DFT results

AgCuAl2Te4 [I-42m] by r2SCAN+SOC (remark: The undoped crystal's own electrons and holes change the coefficient by 10 μV/K or more up to 10¹⁸ per cm³ at 900 K, and the second set's often at heavier doping and lower temperature too. Those values hang on the gap, and on giving electrons and holes the same relaxation time. r2SCAN usually makes a gap too narrow. HSE06 gives these bands a gap of 1.30 eV) → undoped conductivity over relaxation time (a, 600 K) 0.00054 ×10¹⁸ per Ω m s, undoped conductivity over relaxation time (a, 900 K) 0.022 ×10¹⁸ per Ω m s, undoped conductivity over relaxation time (c, 600 K) 0.00040 ×10¹⁸ per Ω m s, undoped conductivity over relaxation time (c, 900 K) 0.016 ×10¹⁸ per Ω m s
Zr2Pd2AlSb [I-42d] by HSE06+SOC → undoped conductivity over relaxation time (600 K) 0.0064 ×10¹⁸ per Ω m s, undoped conductivity over relaxation time (900 K) 0.16 ×10¹⁸ per Ω m s
ordered Ba0.5Ca0.5As [P-6m2] by HSE06+SOC → undoped conductivity over relaxation time (a, 300 K) 0.00014 ×10¹⁸ per Ω m s, undoped conductivity over relaxation time (a, 600 K) 0.026 ×10¹⁸ per Ω m s, undoped conductivity over relaxation time (a, 900 K) 0.19 ×10¹⁸ per Ω m s, undoped conductivity over relaxation time (c, 300 K) 0.00062 ×10¹⁸ per Ω m s, undoped conductivity over relaxation time (c, 600 K) 0.12 ×10¹⁸ per Ω m s, undoped conductivity over relaxation time (c, 900 K) 0.96 ×10¹⁸ per Ω m s
ordered InSe0.5S0.5 [P3m1] by HSE06+SOC → undoped conductivity over relaxation time (600 K) 0.00015 ×10¹⁸ per Ω m s, undoped conductivity over relaxation time (900 K) 0.0081 ×10¹⁸ per Ω m s